{"formula": "trigonal PdMgTeO6", "sg": "P-31c", "case": "calculated at 300 K", "xc": "r²SCAN", "frequency at 50% cumulative lattice thermal conductivity [cm-1]": 100, "frequency at 90% cumulative lattice thermal conductivity [cm-1]": 176}